Calculated properties

At the r²SCAN+rVV10 level, SrNiGaGe2 (#107) shows an average DOS within approximately ±0.2 eV of the Fermi level of 0.306 states/eV per atom.
According to mBEEF, Mg2Cd (#15) (in the Mg2Rh lattice) has an average DOS within approximately ±0.2 eV of the Fermi level of 0.277 states/eV per atom.
At the hybrid DFT (HSE06) level, TaWSe2Te2 (#156) (under biaxial strain of +1% in the (0001) plane) shows an average DOS within approximately ±0.2 eV of the Fermi level of 0.389 states/eV per atom.
At the BEEF-vdW level, CaMg (#221) shows an average DOS within approximately ±0.2 eV of the Fermi level of 0.903 states/eV per atom, a mean Fermi speed of 5.660 10⁵ m/s, an intraband plasma frequency ω_p (isotropic average) of 5.648 eV and an orientation-averaged ρλ product of 10.89 10⁻¹⁶ Ω m².
According to LDA (VWN), InBiO2 (#194) (under biaxial strain of -1.2% in the (11-20) plane) has an average DOS within approximately ±0.2 eV of the Fermi level of 0.146 states/eV per atom.
At the HSE12s level, Mo4VRu (#123) shows an average DOS within approximately ±0.2 eV of the Fermi level of 0.618 states/eV per atom.
According to DFT (PBEsol), HfVSi2C4 (#156) has an average DOS within approximately ±0.2 eV of the Fermi level of 0.275 states/eV per atom, a c11 of 353.2 GPa, a c12 of 119.3 GPa, a c13 of 109.0 GPa, a c33 of 373.1 GPa and a c44 of 0.01 GPa.
According to LAK, Nb2Ni (#140) (under biaxial strain of +2.4% in the (100) plane, other dimensions fixed) has an average DOS within approximately ±0.2 eV of the Fermi level of 1.057 states/eV per atom.
At the DFT (r2SCAN) level, HfLuB4 (#47) (in the HfZrB4 lattice) shows an average DOS within approximately ±0.2 eV of the Fermi level of 0.175 states/eV per atom.
At the r²SCAN+rVV10 level, Pt4NbV3 (#139) shows an average DOS within approximately ±0.2 eV of the Fermi level of 0.599 states/eV per atom.
According to DFT (PBEsol), NbW5 (#164) has an average DOS within approximately ±0.2 eV of the Fermi level of 0.384 states/eV per atom, a Hill shear modulus of 142.4 GPa, a Young's modulus (Voigt–Reuss–Hill average) of 368.7 GPa, a c11 of 483.0 GPa, a c12 of 203.4 GPa and a c13 of 211.5 GPa.
At the hybrid DFT (HSE06) level, Mn4InAl (Cmmm) (remark: doubtful: it relaxed to a cell whose proportions differ from the given one's by over 8%) shows an average DOS within approximately ±0.2 eV of the Fermi level of 0.575 states/eV per atom.